Computed values

Compound & Case & Theory & Remark & O 1s core ionization energy (relative to the vacuum level of the surface with no adsorbate, calibrated using one experimental peak) [eV] & ΔBE(O 1s) vs. the substrate peak [eV] \\
\hline
hydroxylated m-HfO$_{2}$(001) at a bridging OH coverage of 7.6 nm⁻² & surface O atom (bonded to 2 Hf, and to Hf of the adsorbate; 0.6 Å below the adsorbate-free surface's top heavy atom; one of 2 alike) beside the adsorbed product of the step O-Hf(C5H5)(NMe2)2* + H2O → O-Hf(C5H5)(NMe2)(OH)* + HNMe2 (earlier: HfCp(NMe2)3 binds at O-H and loses NMe2 as HNMe2), adsorption density 0.95 nm⁻² & PBEsol ΔSCF on r2SCAN+rVV10 geometries & its lab check passed, but had no case like this; the product may have lower forms & 535.14 & -0.27 \\